Calculated properties

According to r2SCAN, KAu(IO₃)₄ (C2, no. 5) has an elastic constant C44 of 14.2 GPa, an elastic constant C55 of 21.7 GPa, an elastic constant C66 of 13.7 GPa, an elastic constant C15 of -1.2 GPa, an elastic constant C25 of -5.5 GPa and an elastic constant C35 of 8.1 GPa.

According to r2SCAN, CoRuIr₂ (P4/mmm, no. 123) has an elastic constant C11 of 615 GPa, an elastic constant C12 of 107 GPa, an elastic constant C13 of 222 GPa, an elastic constant C33 of 463 GPa, an elastic constant C44 of 236 GPa and an elastic constant C66 of 148 GPa.